DFT results

r2SCAN run on FeCu3Si6N6 (P-31m) (remark: without LO-TO splitting) finished: highest phonon wavenumber at q = 0 (without LO–TO splitting) = 1302 cm^-1
PBEsol run on magnesium cobalt oxide MgCoO2 (P4/mmm, #123) (remark: not the ground state; without LO-TO splitting) finished: highest phonon wavenumber at q = 0 (without LO–TO splitting) = 489 cm^-1
PBEsol run on LaN (F-43m) (remark: without LO-TO splitting) finished: highest phonon wavenumber at q = 0 (without LO–TO splitting) = 343 cm^-1
r2SCAN run on Y3Au2Ga (P4/mmm), +1.5% uniaxial strain along [100], other dimensions held (remark: without LO-TO splitting) finished: highest phonon wavenumber at q = 0 (without LO–TO splitting) = 167 cm^-1